Simulation summary

Calculations on a Si-for-Sn substitution in rutile SnO2 (charge +1, spin 1/2, about C2v symmetry, nucleus: Sn with 6 O at 2.05 to 2.14 Å, 4.13 Å from the atom with the most spin, mean of 4 alike) with PBEsol on HSE06 geometries yield a spin density integrated over the atom's Voronoi cell of -0.001 electrons. Calculations on the complex formed by a substitutional N dopant and a substitutional Au dopant in Si (charge +1, spin 1/2, about C1 symmetry, nucleus: Si with 4 Si at 2.35 to 2.36 Å, 3.76 Å from the atom with the most spin) with PBEsol on HSE06 geometries yield a spin density integrated over the atom's Voronoi cell of 0.032 electrons. Calculations on a Fe-for-Si substitution in β-Si3N4 (P63/m) (charge -2, spin 2, about Cs symmetry, nucleus: N with 2 Si at 1.66 Å and 1 Fe at 1.97 Å, 1.97 Å from the atom with the most spin) with r2SCAN on HSE06 geometries yield a spin density integrated over the atom's Voronoi cell of 0.086 electrons. With r2SCAN on HSE06 geometries, we obtain for the complex formed by an O interstitial defect and a N interstitial defect in 4H-SiC (4H polytype, charge +2, spin 1/2, about Cs symmetry, nucleus: C with 1 N at 1.43 Å, 1 O at 1.43 Å and 2 Si at 1.90 Å, 1.43 Å from the atom with the most spin) a spin density integrated over the atom's Voronoi cell of 0.092 electrons.